Simulation summary

AM05 predicts that HfZrGe2O8 (space group C2/m) (under uniaxial strain of +1.5% in the [010] direction, other dimensions fixed) has a hole mass (harmonic mean over directions) of 1.750 m_e.
WC gives Mg2CdZnO4 (space group R3m) (P = 4.5 GPa) a volume of 10.2 Å³ per atom.
r2SCAN gives IrPtSi2 (space group Pmn2_1) (uniaxial strain ε = -0.5% along [100]) a lattice constant a of 3.528 Å, a lattice constant b of 5.450 Å, a lattice constant c of 6.059 Å, a density of 12.64 g/cm³, a mean distance to the nearest neighbour of 2.398 Å and a shortest distance from Pt to its first shell of neighbours of 2.399 Å.
r²SCAN+D3(BJ) predicts that ordered MoS0.25Se1.75 (space group Pm) (biaxially strained by -1.5% in the (001) plane) (remark: doubtful) has a mean electron mass of 0.53 electron masses.
PBEsol gives ScAlO3 (space group R3m) (uniaxial strain ε = -2% along [11-20]) a mean transverse strain of 0.647 %.
r2SCAN predicts that RbV2O5 (space group Pmmn) (remark: doubtful) has a mean electron mass of 6.45 electron masses.
HSE06@PBE gives Li8SrCaB4O12 (space group P2/m) (+1.5% [001]/[010] shear strain) a computed smallest direct gap of 6.255 eV.
PET-OMat-S (machine-learned potential) gives GdCoNi4 (space group Cmmm) (+1.5% uniaxial strain along [100]) a volume of 13.8 Å³ per atom.
PBE gives Ti4CrFe2Co (space group R3m) a density of states within about 0.2 eV of the Fermi level of 0.628 states/eV per atom.
PET-MAD-S 1.6 (machine-learned potential) gives W2BSi (space group P-6m2) a shear modulus (Hill average) of 140.3 GPa, a Young's modulus (Hill average) of 352.6 GPa, an elastic constant C11 of 366.4 GPa, an elastic constant C12 of 127.4 GPa, an elastic constant C13 of 200.9 GPa and an elastic constant C33 of 412.1 GPa.
PBE+U predicts that PbNi2TlF9 (space group C2/c) has a largest spin moment on one atom of 1.840 μB.
PBEsol predicts that Cu2ScAlO4 (space group C2/m) (at the lattice parameters of Cu2InAlO4) has a mean distance to the nearest neighbour of 1.896 Å and a mean distance from the Sc site to its 6 nearest neighbours of 2.114 Å.
r2SCAN gives TlAlH4 (space group I4/mcm) (remark: doubtful: it includes the strain energy of another functional's geometry) an energy of formation of 0.07 eV per atom.
Measurements on TiO2 (TiO2 (B), C2/m) find a band gap of 3.0 eV (n-type). r2SCAN gives TiO2(B) (P = 4 GPa) a computed band gap of 3.26 eV.
rVV10 predicts that TaSiGe2 (space group P-4m2) has a density of states within about 0.2 eV of the Fermi level of 0.786 states/eV per atom.
LDA predicts that YAu2Tl (space group Fm-3m) (P = 0.5 GPa) has a density of states within about 0.2 eV of the Fermi level of 0.449 states/eV per atom and a mean Fermi velocity of 8.464 10⁵ m/s.